According to r2SCAN, tetragonal CaPb$_3$Cl$_4$F$_4$ [P4mm] has a distance between the nearest calcium and fluorine atoms of 2.38 Å, a distance between the nearest lead and fluorine atoms of 2.52 Å, a distance between the nearest calcium and chlorine atoms of 3.06 Å and a distance between the nearest lead and chlorine atoms of 3.06 Å.

According to r2SCAN+rVV10, orthorhombic C$_2$H$_8$Br$_2$CdN$_4$S$_2$ [Pnma] has a distance between the nearest nitrogen and hydrogen atoms of 1.01 Å, a distance between the nearest carbon and nitrogen atoms of 1.32 Å, a distance between the nearest carbon and sulfur atoms of 1.72 Å, a distance between the nearest hydrogen and bromine atoms of 2.36 Å and a distance between the nearest cadmium and sulfur atoms of 2.53 Å.

At the r2SCAN+rVV10 level, monoclinic C$_6$H$_{11}$Cl$_{13}$N$_2$Zn$_6$ [C2] shows a distance between the nearest hydrogen and carbon atoms of 1.08 Å, a distance between the nearest nitrogen and carbon atoms of 1.33 Å and a distance between the nearest zinc and chlorine atoms of 2.22 Å.

At the r2SCAN+rVV10 level, Sr2AsH [P21/c] shows a distance between the nearest strontium and hydrogen atoms of 2.50 Å and a distance between the nearest strontium and arsenic atoms of 3.12 Å.

According to r2SCAN, trigonal Ba$_6$PtAu [P-31c] has a distance between the nearest barium and platinum atoms of 3.15 Å and a distance between the nearest barium and gold atoms of 3.30 Å.

According to r2SCAN, tetragonal SrPdCuSb$_2$ [I-4m2] has a distance between the nearest copper and antimony atoms of 2.65 Å, a distance between the nearest palladium and antimony atoms of 2.65 Å and a distance between the nearest strontium and antimony atoms of 3.53 Å.

At the r2SCAN level, cubic Pr$_2$Pd$_2$O$_7$ [Fd-3m] shows a distance between the nearest palladium and oxygen atoms of 2.03 Å and a distance between the nearest praseodymium and oxygen atoms of 2.26 Å.

At the r2SCAN level, La2MnIr3Ge4 [P-4m2] shows a distance between the nearest iridium and germanium atoms of 2.49 Å, a distance between the nearest manganese and germanium atoms of 2.57 Å and a distance between the nearest lanthanum and iridium atoms of 3.27 Å.

At the r2SCAN+rVV10 level, monoclinic Y$_5$Se$_7$ [C2/m] shows a distance between the nearest yttrium and selenium atoms of 2.79 Å.

According to r2SCAN, monoclinic Mg$_3$Pt$_4$Al$_7$ [C2/m] has a distance between the nearest platinum and aluminum atoms of 2.47 Å and a distance between the nearest magnesium and platinum atoms of 2.81 Å.

At the r2SCAN level, Cr4PuS8 [R-3m] shows a distance between the nearest chromium and sulfur atoms of 2.39 Å and a distance between the nearest plutonium and sulfur atoms of 2.69 Å.

At the r2SCAN level, ScTi3Pd6 [P21/m] shows a distance between the nearest titanium and palladium atoms of 2.68 Å and a distance between the nearest scandium and palladium atoms of 2.72 Å.

At the r2SCAN level, monoclinic Na$_2$MnCr$_2$Se$_6$ [C2/m] shows a distance between the nearest manganese and selenium atoms of 2.51 Å, a distance between the nearest chromium and selenium atoms of 2.54 Å and a distance between the nearest sodium and selenium atoms of 2.96 Å.

According to r2SCAN+rVV10, monoclinic Ba$_3$La$_4$Te$_8$ [C2/m] has a distance between the nearest lanthanum and tellurium atoms of 3.21 Å and a distance between the nearest barium and tellurium atoms of 3.33 Å.

According to r2SCAN+rVV10, monoclinic Mn$_2$HfSe$_6$ [C2/m] has a distance between the nearest manganese and selenium atoms of 2.46 Å and a distance between the nearest hafnium and selenium atoms of 2.65 Å.

According to r2SCAN, MnAu5Zn4 [P4/mmm] has a distance between the nearest gold and zinc atoms of 2.72 Å and a distance between the nearest manganese and gold atoms of 2.78 Å.

At the r2SCAN level, tetragonal RhZn$_2$In [I4/mmm] shows a distance between the nearest rhodium and indium atoms of 2.71 Å and a minimum Zn–Zn interatomic distance of 2.71 Å.

At the r2SCAN level, rhombohedral K$_3$CeAc$_3$O$_8$ [R-3m] shows a distance between the nearest cerium and oxygen atoms of 2.29 Å, a distance between the nearest actinium and oxygen atoms of 2.51 Å and a distance between the nearest potassium and oxygen atoms of 2.89 Å.

According to r2SCAN+rVV10, GaNb4Te4Se4 [F-43m] has a distance between the nearest niobium and selenium atoms of 2.55 Å and a distance between the nearest gallium and tellurium atoms of 2.57 Å.

According to r2SCAN, rhombohedral UNpN$_2$ [R-3m] has a distance between the nearest uranium and nitrogen atoms of 2.41 Å and a distance between the nearest neptunium and nitrogen atoms of 2.49 Å.

At the r2SCAN level, tetragonal TiCrAg [P4/nmm] shows a minimum Cr–Cr interatomic distance of 2.50 Å, a distance between the nearest titanium and chromium atoms of 2.69 Å and a minimum Ag–Ag interatomic distance of 2.91 Å.

According to r2SCAN, MgAu12Al6 [R-3] has a distance between the nearest gold and aluminum atoms of 2.51 Å and a distance between the nearest magnesium and gold atoms of 2.83 Å.

At the r2SCAN level, rhombohedral La$_6$RuIr [R-3] shows a distance between the nearest lanthanum and ruthenium atoms of 2.84 Å and a distance between the nearest lanthanum and iridium atoms of 2.88 Å.

According to r2SCAN+rVV10, C12H8AgN3O5 [P-1] has a distance between the nearest nitrogen and hydrogen atoms of 1.01 Å, a distance between the nearest carbon and hydrogen atoms of 1.08 Å, a distance between the nearest carbon and oxygen atoms of 1.24 Å, a distance between the nearest oxygen and nitrogen atoms of 1.25 Å, a distance between the nearest carbon and nitrogen atoms of 1.33 Å and a distance between the nearest silver and nitrogen atoms of 2.25 Å.